1. the reaction Ti(cyclo[CCHCHCHCH])(Cp)* → Ti(Cp)* + cyclo[CCHCHCHCH]* on Si-terminated C49-TiSi2(021) (axes a < c < b): r2SCAN+rVV10//rev-vdW-DF2 (remark: this method puts whole depositions too far uphill) reaction energy E_rxn, non-interacting separate adsorbates 0.23 eV
2. wurtzite Al0.67Sc0.33N doped with 33.3% Ga on the cation sites, fully relaxed, single Sc16Al16Ga16N48 SQS: r2SCAN+rVV10 unit-cell volume per cation site 23.74 Å³, c/a lattice parameter ratio 1.556, mean wurtzite internal parameter u 0.3899
3. the gas-phase dissociative ionization e⁻ + Mo(PH3) → Mo + PH3⁺ + 2 e⁻: CCSD(T)//ωB97X-D3(BJ) (remark: not checked against measurements; a species has a lower, rearranged form) 0 K thermochemical limit for the reaction 9.96 eV
4. gaseous PCl(OEt), name: chloro(ethoxo)phosphorus: ωB97M-V//ωB97X-D3(BJ) (remark: not checked against measurements) adiabatic ionization energy (AIE) 7.24 eV
5. hydroxylated α-Al2O3(0001), with 15.3 bridging OH per nm², reaction O-H* + O-AlMe(OiPr)* → (O)2Al(OiPr)* + CH4 (later ligand exchange; following O-H* + AlMe2(OiPr) → O-AlMe(OiPr)* + CH4; the grafted Al is bonded to one O and one OH of the surface), 1.37 nm² cell: r2SCAN+rVV10 (remark: this method missed its lab check on barriers) ΔE‡ 0.99 eV, reverse activation barrier measured from the adsorbed final state 1.72 eV
6. elementary reaction CH3OH* → CH3* + OH* on the Sc–Si termination of ScSi(010) (indices for a cell with c < a < b): r2SCAN+rVV10//rev-vdW-DF2 (remark: the same calculation in rev-vdW-DF2 missed its lab check) ETS relative to the gas-phase reactant -0.18 eV
7. interstitial O near the interface of amorphous SiO2 on amorphous InGaZnO4, 3.0 Å into the amorphous InGaZnO4 from interface 2, bonded to 1 In + 1 O at charge +1, bonded to 3 In at charge -2: HISS (remark: one site in one model; includes a wider rearrangement of the stack; the same calculation in HSE06 missed its lab check) ε(+1/0) − E_VBM, a-InGaZnO4 2.00 eV
8. nitrogen incorporated in place of oxygen in an amorphous oxide of In, Ga and Zn in the atomic ratio 5:1:6, O site, defect-free cell: d(O–In) = 2.03, 2.09 Å, d(O–Zn) = 2.05, 2.44 Å: HSE06 (relaxed in HSE06) (remark: a learned potential made the glass; not checked against measurements, and a related check on crystals missed; one site in one model) O vacancy filling energy relative to ½N2 (q = 0 empty, q = -1 filled, EF at the CBM, negative if exothermic) 1.94 eV, O vacancy filling energy relative to ½N2 (q = +2 empty, q = -1 filled, EF at the CBM, negative if exothermic) 1.61 eV
9. gas-phase reaction Hf(CH3O)(MeCp)2(CH3) + HOSiH2OSiH2OH → Hf(OSiH2OSiH2OH)(CH3O)(MeCp)2 + CH4, second reactant: a molecular model of a pair of neighbouring silanols; surface modeled: silica: ωB97M-V//ωB97X-D3(BJ) Eckart transmission coefficient for the highest-energy transition state at 100 °C 1.1, Eckart transmission coefficient for the highest-energy transition state at 200 °C 1, Eckart transmission coefficient for the highest-energy transition state at 300 °C 1, Eckart transmission coefficient for the highest-energy transition state at 400 °C 1
10. In-Ga-Zn oxide (amorphous, 2:1:1 metal atomic ratio), O atom (bonded to 2 In, 1 Ga and 1 Zn at 1.92 to 2.56 Å), defect-free, melt-quenched sample 1: r2SCAN meta-GGA (remark: such values missed their lab check; a learned potential made the glass) oxygen-17 quadrupolar coupling C_Q 3.70 MHz, quadrupolar asymmetry parameter ηQ 0.58
11. Si3N4 (P63/m, #176), β-Si3N4-type lattice, compressed along [10-10], other strains unconstrained: RPBE compressive load per unit instantaneous area at 12% axial shortening 28.5 GPa, compressive load per unit instantaneous area at 12.5% axial shortening 28.3 GPa
12. SiBr2N(CH3)2* → SiBrN(CH3)2* + Br* on the Si-terminated tetragonal WSi2(112) surface: rev-vdW-DF2 (remark: this method missed its lab check) activation energy from the adsorbed reactant 0.11 eV